First-principles data

At the GGA-PBEsol level, the band of the antisymmetric C-H stretch of CH2 bonded to two C (mixed with the antisymmetric C-H stretch of CH2 bonded to C and Si; one mode per cell) at the reacting site after the step O-H* + Si(nPr)(OMe)3 → O-Si(nPr)(OMe)2* + MeOH on amorphous SiO2 with 4.1 OH per nm² (1.5 nm² cell) (remark: one small patch, and a learned potential made the glass; the product may have lower forms) shows an avg. bond length (stretching bonds) of 1.106 Å. According to r2SCAN+rVV10, the band of the O-H stretch of weakly hydrogen-bonded OH bonded to two Al (mixed with the O-H stretch of hydrogen-bonded OH bonded to two Al; one mode per cell) at the reacting site after the step O-H* + MoF6 → O-MoF5* + HF on surface-hydroxylated α-Al2O3(0001) with bridge-bonded OH at an areal density of 15.3 nm⁻² (cell area 1.4 nm²) (remark: the product may have lower forms) has an avg. bond length (stretching bonds) of 0.962 Å, a Cartesian force constant of the bonded pair projected onto the bond axis of 49.0 eV/Å², a contribution of the assigned motion to the band of 58 % and a HB length (H...F) of 2.23 Å. According to rev-vdW-DF2, the band of the symmetric N-H stretch of NH2 bonded to Si (4 modes per cell) at the reacting site before the step N-H* + HfCl4 → N-HfCl3* + HCl on Si(100)-(2×1):H,NH2 (one of each per dimer, NH2 at the same end of every dimer in a row) (cell area 1.2 nm²) has an avg. bond length (stretching bonds) of 1.024 Å. According to GGA-PBEsol, the band of the Si-N stretch of NH2 bonded to Si (mixed with the motion of the slab's own bonds; one mode per cell) at the reacting site before the step N-H* + SiMe3Cl → N-SiMe3* + HCl on β-Si3N4(0001) with 6.0 NH2 and 6.0 NH per nm² (1.5 nm² cell) has an avg. bond length (stretching bonds) of 1.732 Å. According to r2SCAN+rVV10, the band of the symmetric Si-C stretch of CH3 bonded to Ru and Si (mixed with the skeletal bend at Ru bonded to C, 9 Ru and Si; one mode per cell) at the reacting site before the step Cl* + SiMe3* → SiMe3Cl (earlier: SiMe3Cl dissociates at its bond to Cl) on bare Ru(0001) (1.0 nm² cell) has an avg. bond length (stretching bonds) of 1.923 Å, a Cartesian force constant of the bonded pair projected onto the bond axis of 9.4 eV/Å² and a contribution of the assigned motion to the band of 64 %. According to r2SCAN+rVV10, the band of the O-H stretch of OH bonded to Hf (2 modes per cell) at the reacting site before the step Mo(CO)6 → Mo(CO)5* + CO on hydroxylated (-111) surface of monoclinic HfO2 with 2.3 terminal OH/nm² and 2.3 bridging OH/nm² (cell area 1.3 nm²) has an avg. bond length (stretching bonds) of 0.961 Å and a Cartesian force constant of the bonded pair projected onto the bond axis of 49.7 eV/Å². At the GGA-PBEsol level, the band of the Si-Cl stretch of Cl bonded to Si (one mode per cell) at the reacting site before the step Cl* + H* → HCl(g) (with both atoms from the first of two neighbouring top atoms that aren't dimerised (SiH-Cl and SiH-H); each site atom also has an outer H) on otherwise H-covered Ge(001)-2×1, with its top layer of Si (cell area 2.6 nm²) shows an avg. bond length (stretching bonds) of 2.077 Å. According to rev-vdW-DF2, the band of the N-H stretch of hydrogen-bonded NH bonded to three Al (one mode per cell) at the reacting site after the step N-H* + SiMe3(NMe2) → N-SiMe3* + HNMe2 on AlN(10-10), with one NH2 on each top Al and one H on each top N (0.9 nm² cell) (remark: the product may have lower forms) has an avg. bond length (stretching bonds) of 1.044 Å.